Simulation summary

According to r2SCAN on r2SCAN+rVV10 geometries, a free-standing (-101) film of 8 cation layers cut from monoclinic (P21/c) ZrO2 (with 3 NH3 taken up on each face per 35 Å² cell) (remark: not checked against measurements; some molecules are loosely bound and turn easily; sensitive to the arrangement of H) has a magnitude of the difference between its faces' vacuum levels of 0.48 eV.

According to scalar-relativistic PBE0, an isolated pair of neutral Li and Zr atoms (lowest electronic state found, classical scattering by the repulsive part of the potential, by centre-of-mass energy) (remark: not checked against measurements) has a momentum-transfer cross section (at 100 eV) of 2.04 Å², a momentum-transfer cross section (at 300 eV) of 1.03 Å², a momentum-transfer cross section (at 1000 eV) of 0.434 Å² and a momentum-transfer cross section (at 3000 eV) of 0.159 Å².

At the transition-state theory on r2SCAN+rVV10 level, the reaction Si-O + HF → Si-F + H-O of one molecule with one Si-O bond in PSG with a cation fraction P/(P + Si) of 1/9 (model Si32P4O74) (one site picked for a low-lying product, d(Si–O) = 1.63 Å, ∠Si–O–Si = 156°, attacked Si bound to 4 O, leaving O to 2 Si) (remark: not checked against measurements; the glass is a bond-switching model; may be several orders of magnitude too high; no tunnelling or back reaction) shows a log10 of the rate constant in s⁻¹ (once the molecule is beside the bond, 25 °C) of -4.5 and a log10 of the rate per bond in s⁻¹ (in equilibrium with the gas at 1 bar, 25 °C) of -11.7.

At the PBE0-D3(BJ)//ωB97X-D3(BJ) level, the gas-phase dissociative electron attachment e⁻ + SiCl2(NEt2) → SiCl2⁻ + NEt2 (remark: not checked against measurements) shows a thermochemical threshold energy at 0 K of 1.00 eV.

At the r2SCAN+rVV10 level, a free-standing (001) slab of monoclinic (P21/c) HfO2 with 6 cation layers (NH3 coverage of 1 per 26 Å² on each side) (remark: not checked against measurements; sensitive to the arrangement of H; the k-mesh can miss a band edge) shows an electron affinity (from the bulk band edge, face with the higher vacuum level) of 1.97 eV and an electron affinity (from the bulk band edge, face with the lower vacuum level) of 1.79 eV.

According to HSE06, the Σ59 (553)[1-10] symmetric tilt grain boundary in diamond-cubic C (remark: not checked against measurements) has a grain boundary energy of 2.296 J/m².

At the binary-encounter-Bethe (BEB) theory on Hartree-Fock orbitals with an ωB97M-V threshold level, gaseous CuCp2 (name: bis(cyclopentadienyl)copper) (remark: not checked against measurements; its ionization threshold is unsure; Hartree-Fock's electronic state may differ from DFT's) shows a peak total electron-impact ionization cross section of 24.0 Å² and an electron energy at the peak of the ionization cross section of 76 eV.

According to ωB97M-V//ωB97X-D3(BJ), the gas-phase dissociative ionization e⁻ + GaMe(OSiH3) → GaMe⁺ + SiH3O + 2 e⁻ (remark: not checked against measurements) has a thermochemical threshold energy at 0 K of 10.87 eV.

According to scalar-relativistic r2SCAN, an isolated neutral F–Br atom pair (lowest-energy electronic state found) has a highest occupied orbital energy (1.6 Å apart) of -7.30 eV.

According to RPBE//rev-vdW-DF2, SiF2 adsorbed at the Ni-terminated (100) face of δ-Ni2Si, with axes b < a < c (remark: the same calculation in rev-vdW-DF2 missed its lab check on binding energies) has a harmonic free energy of adsorption at 10 Pa (200 °C) of -0.49 eV, a harmonic free energy of adsorption at 10 Pa (300 °C) of -0.24 eV and a harmonic free energy of adsorption at 10 Pa (400 °C) of 0.01 eV.

According to ωB97M-V/SMD//B3LYP-D4 with 12 explicit outer waters, the aqueous-phase deprotonation step [NbO(H2PO4)(OH)2(H2O)2] → [NbO(HPO4)(OH)2(H2O)]⁻ + H2O + H⁺ (ligand, in any protonation state: phosphate) (remark: this method missed its lab check; the method's mean absolute error on like measurements is 1.6 log units) has a pKa at 25 °C of 5.9 and a standard Gibbs energy of reaction at 25 °C of 33.6 kJ/mol.

At the PBEsol level, the fcc Cu(111) / 1 atomic plane of rock-salt TiN(001) / fcc Cu(111) junction (listed from the bottom up, matched at 5:3:5 surface cells, strained by up to 2.3%, each crystal's close-packed rows turned from the last one's by 14° then 14°, the two leads aligned) (remark: the same calculation in r2SCAN missed its lab check; an idealized interface) shows a work of adhesion (between the TiN and the upper Cu) of 1.84 J/m².

According to r2SCAN, an In atom (with a share of the trapped electrons; neighbours O at 2.12, 2.18 and 2.30 Å; nearest metal Ga at 3.04 Å; 1.62 Å from the defect) at an O vacancy (charge 0; the missing O was bonded to 3 In and 1 Ga; nearest metals In at 1.6 Å, In at 2.2 Å, In at 2.5 Å, Ga at 2.6 Å and Zn at 3.4 Å) in a-InGaZnO4 (low density, 4.75 g/cc) (remark: a learned potential made the glass) has a gain of s electrons in the atom's sphere (relative to the same atom without the defect) of 0.21.

At the r2SCAN-D4//ωB97X-D3(BJ) level, the WClBr2 + Br channel of gas-phase WClBr3 dissociation (remark: not checked against measurements) shows a bond dissociation energy at 0 K of 3.47 eV.

According to LAK on r2SCAN geometries, a Ga atom (bonded to 6 O; 3.29 Å from the defect) at an O vacancy (charge 0; the missing O was bonded to 1 In and 2 Ga; nearest metals Ga at 1.6 Å, In at 1.6 Å, Ga at 2.7 Å, Ga at 3.0 Å and In at 3.2 Å) in amorphous In-Ga oxide (In:Ga = 1:1) (remark: such values missed their lab check; a learned potential made the glass) has a quadrupole coupling C_Q of ⁷¹Ga of -11.6 MHz.

At the harmonic transition-state theory on RPBE//rev-vdW-DF2 level, the reaction W(N(CH3)2)2* + O* → W(CH3NCH2)(N(CH3)2)* + OH* on W(110) shows a log10 of the forward rate constant in s⁻¹ (200 °C, per site at unit coverages) of -6.2, a log10 of the forward rate constant in s⁻¹ (300 °C, per site at unit coverages) of -2.9, a log10 of the forward rate constant in s⁻¹ (400 °C, per site at unit coverages) of -0.6 and a log10 of the backward rate constant in s⁻¹ (300 °C, per site at unit coverages) of 3.5.

At the RPBE//rev-vdW-DF2 level, CCHC(O)CHC(a) → CCHCO(a) + CHC(a) on the rhodium (211) surface (remark: not checked against measurements) shows a reaction energy (each species adsorbed separately) of -0.64 eV.

At the r2SCAN ΔSCF on r2SCAN+rVV10 geometries level, a C atom (in CH3; bonded to 3 H, and to Ge of the surface) of reacted InMe3 (split into C2H6In (on Ge) and CH3 (on Ge)) on adsorbate-free Ge(100) with buckled Ge-Ge dimers in a p(2×2) arrangement (0.78 nm⁻² coverage) (remark: not checked against measurements; other products may be lower) shows a core-level C 1s binding-energy shift (relative to C bonded to 3 H and In in gaseous InMe3) of -0.76 eV, an initial-state part of the C 1s shift (relative to C bonded to 3 H and In in gaseous InMe3) of 1.04 eV and a final-state (screening) part of the C 1s shift (relative to C bonded to 3 H and In in gaseous InMe3) of -1.80 eV.

At the HSE06 level, rhenium in an interstitial position in diamond cubic silicon (space group Fd-3m, #227) (charge -1, spin 1, about Td symmetry, nucleus: Si with 4 Si at 2.36 Å, 6.08 Å from the atom with the most spin, mean of 24 alike) (remark: sensitive to the k-mesh; the isotropic part lacks core polarization) shows a principal ²⁹Si hyperfine value (smallest in size) of -3.95 MHz, a principal ²⁹Si hyperfine value (middle in size) of -4.00 MHz and a principal ²⁹Si hyperfine value (largest in size) of -4.82 MHz.

At the HISS level, F_O in amorphous In-Ga-Zn-O (In:Ga:Zn = 2:1:3) (remark: a learned potential made the glass; not checked against measurements; the sites that gave a value needn't be typical) shows a standard deviation over sites of the reaction energy of filling the O vacancy (from ½F2, charge +2 when empty and +1 when filled, Fermi level at the conduction band minimum) of 0.47 eV.

At the r2SCAN level, hydrogen in an interstitial position in zincblende boron arsenide (defect charge of -1) shows a distance from H to B (the nearest B) of 1.20 Å, a stretching force constant between H and B (the nearest B) of 16.7 eV/Å², a distance from H to B (the 2nd to 4th nearest B) of 2.21 Å, a stretching force constant between H and B (the 2nd to 4th nearest B) of 0.3 eV/Å², a distance from H to As (the 3 nearest As) of 2.33 Å and a stretching force constant between H and As (the 3 nearest As) of 2.1 eV/Å².

According to rev-vdW-DF2, the reaction Al(C2H5)* → Al* + C2H5* on Al-terminated Al3Ta(110) has a Al-C distance in the transition state (breaking bond) of 2.16 Å, a magnitude of the transition state's imaginary frequency (rigid slab) of 74 cm-1, a net Bader charge on the adsorbate in the transition state of -0.31 e and a zero-point correction to the forward barrier of -0.04 eV.

At the rev-vdW-DF2 level, Nb_2 cluster on monolayer WSe2 (lowest-energy structure found, unreacted with the surface) (remark: the same calculation in r2SCAN+rVV10 missed its lab check) shows a binding energy per atom against isolated adatoms (positive if bound) of 1.37 eV, an energy to detach one atom as an isolated adatom of 2.75 eV and an energy per atom relative to the bulk metal of 3.98 eV.

According to harmonic transition-state theory on optB88-vdW//rev-vdW-DF2, the splitting of surface-bound MoF into adsorbed molybdenum and fluorine atoms on Si-terminated Mo5Si3(110) (remark: the same calculation in rev-vdW-DF2 missed its lab check on barriers) has a log10 of the forward rate constant in s⁻¹ (200 °C) of -2.6, a log10 of the forward rate constant in s⁻¹ (300 °C) of 0.0, a log10 of the forward rate constant in s⁻¹ (400 °C) of 1.8 and a log10 of the backward rate constant in s⁻¹ (300 °C, per site at unit coverages) of 7.7.